Simulation summary

Pd4GeSi [Pmmn] (at p = 6 GPa) was studied in PBEsol, where its mean density of states in a window of roughly ±0.4 eV centred on E_F equals 0.436 states/eV per atom.
Within B3LYP, Au2BrI [R3m] is found to have a computed minimum direct band gap of 0.743 eV.
Within PBE, Ru2Cu5Al5 [R3] (+1% biaxial strain in the (0001) plane) is found to have a strain perpendicular to the (0001) plane of -0.734 %.
Within PBE+D3, SnGe2 [C2/m] (biaxial ε_∥ = +3%, (001) plane) is found to have a volume of 29.0 A^3/atom.